DFT results

DFT (r2SCAN) gives Co3GeSi2 (P6/mmm) a bulk modulus of elasticity of 197 GPa.